Calculated properties

According to r2SCAN+rVV10, Cu3TaTe3Se (R3m) has a cell volume per atom of 25 Å^3/atom.
According to DFT (r2SCAN), Mg2Ni3P (R-3m) has a cell volume per atom of 13 Å^3/atom.